DFT results

Q: What does r2SCAN give for Sc2PO (#166)?
A: The O-site Vzz is -2.22 ×10²¹ V/m², the O-site field-gradient asymmetry parameter is 0.00, the O quadrupolar coupling constant CQ (absolute value) is 1.37 MHz and the maximum oxygen nuclear quadrupole resonance (NQR) frequency is 0.412 MHz.

Q: What does r²SCAN+rVV10 give for RbKHgZnAs2 (#156)?
A: The Rb-site Vzz is -3.44 ×10²¹ V/m², the Rb-site field-gradient asymmetry parameter is 0.00, the Rb quadrupolar coupling constant CQ (absolute value) is 11.1 MHz, the maximum rubidium nuclear quadrupole resonance (NQR) frequency is 5.55 MHz, the K-site Vzz is -0.76 ×10²¹ V/m² and the K-site field-gradient asymmetry parameter is 0.00.

Task: estimate the r²SCAN+rVV10 result for Ac6CrGe2S14 (#1).
Answer: Cr-site Vzz -4.79 ×10²¹ V/m², Cr-site field-gradient asymmetry parameter 0.05, Cr quadrupolar coupling constant CQ (absolute value) 17.4 MHz and maximum chromium nuclear quadrupole resonance (NQR) frequency 8.70 MHz

Task: estimate the r²SCAN+rVV10 result for K2CeI4Cl2 (#12).
Answer: I-site Vzz 8.18 ×10²¹ V/m², I-site field-gradient asymmetry parameter 0.97, I quadrupolar coupling constant CQ (absolute value) 136 MHz, maximum iodine nuclear quadrupole resonance (NQR) frequency 36.2 MHz, Cl-site Vzz 1.83 ×10²¹ V/m² and Cl-site field-gradient asymmetry parameter 0.15

Task: estimate the r2SCAN result for YAu8Al4 (#139).
Answer: Y-site Vzz 6.43 ×10²¹ V/m², Y-site field-gradient asymmetry parameter 0.00, Al-site Vzz -0.82 ×10²¹ V/m², Al-site field-gradient asymmetry parameter 0.94, Al quadrupolar coupling constant CQ (absolute value) 2.91 MHz and maximum aluminum nuclear quadrupole resonance (NQR) frequency 0.779 MHz

Task: estimate the r2SCAN result for MoFeP2 (#194).
Answer: Mo-site Vzz -2.23 ×10²¹ V/m², Mo-site field-gradient asymmetry parameter 0.00, Mo quadrupolar coupling constant CQ (absolute value) 1.18 MHz, maximum molybdenum nuclear quadrupole resonance (NQR) frequency 0.355 MHz, Fe-site Vzz -2.27 ×10²¹ V/m² and Fe-site field-gradient asymmetry parameter 0.00

Q: What does r2SCAN give for Hf3Ni3As4 (I-43d)?
A: The Hf-site Vzz is 14.2 ×10²¹ V/m², the Hf-site field-gradient asymmetry parameter is 0.00, the Hf quadrupolar coupling constant CQ (absolute value) is 1154 MHz, the maximum hafnium nuclear quadrupole resonance (NQR) frequency is 247 MHz, the Ni-site Vzz is 1.18 ×10²¹ V/m² and the Ni-site field-gradient asymmetry parameter is 0.00.

Q: What does r2SCAN give for Cr3GaN (#11)?
A: The Ga-site Vzz is 6.98 ×10²¹ V/m², the Ga-site field-gradient asymmetry parameter is 0.80, the Ga quadrupolar coupling constant CQ (absolute value) is 28.9 MHz, the maximum gallium nuclear quadrupole resonance (NQR) frequency is 15.9 MHz, the N-site Vzz is 0.33 ×10²¹ V/m² and the N-site field-gradient asymmetry parameter is 0.67.